{"compound": "Li2WF6", "space_group": "#162", "system": "neutral V_Li, 27-atom cell, from the pure elements", "method": "PET-OMAD-S (machine-learned potential)", "formation energy [eV]": 1.78}
{"compound": "(101) Y3ScAg2 surface", "space_group": "#123", "system": "10.2 Å film", "method": "DFT (PBEsol)", "calculated band gap [eV]": 0.00}
{"compound": "VW4Si3", "space_group": "I4/mcm", "system": "(100) surface, 9.6 Å film", "method": "hybrid DFT (HSE06)", "remark": "doubtful: it includes the strain energy of another functional's geometry", "surface energy γ [J/m^2]": 3.22}
{"compound": "Ni6BSn2", "space_group": "Fm-3m", "system": "(111) surface, 17.4 Å film", "method": "vdW-DF3-opt1", "electron work function [eV]": 4.96}
{"compound": "SnBr2", "space_group": "#62", "system": "neutral Br_i, 24-atom cell", "method": "r2SCAN+rVV10", "calculated largest gap near EF [eV]": 2.321, "calculated E_LUMO − E_HOMO [eV]": 0.000, "experiment": "undoped SnBr2 (Pnma): band gap = 3.4 eV"}
{"compound": "Fr5HF4", "space_group": "I4/m", "system": "(001) surface, 12.3 Å film", "method": "HISS", "calculated band gap [eV]": 3.58}
{"compound": "RbKSe5", "space_group": "#8", "method": "HLE16", "me* [m_0]": 0.94}
{"compound": "Ti5Co3Al2", "space_group": "P4/mmm", "system": "(110) surface, 8.1 Å film", "method": "vdW-DF-C09", "remark": "doubtful", "electron work function [eV]": 3.90}
{"compound": "CuBC4N4", "space_group": "#215", "system": "Br_N, 1 in 16", "method": "DFT (PBEsol)", "substitution energy E_sub [eV]": 3.36}
{"compound": "(100) Mg2HfO4 surface", "space_group": "#12", "system": "10.6 Å film", "method": "DFT (r2SCAN)", "ionization potential (IP) [eV]": 6.60}
{"compound": "Li2CaBr4", "space_group": "#12", "method": "hybrid DFT (HSE06)", "calculated band gap [eV]": 5.93}
{"compound": "Sc4Ir2Pt", "space_group": "#166", "method": "DFT (r2SCAN)", "lattice parameter a [Å]": 4.544, "c [Å]": 22.18, "ρ_calc [g cm⁻³]": 9.537, "mean nearest-neighbour distance [Å]": 2.746, "shortest nearest-neighbor distance [Å]": 2.731}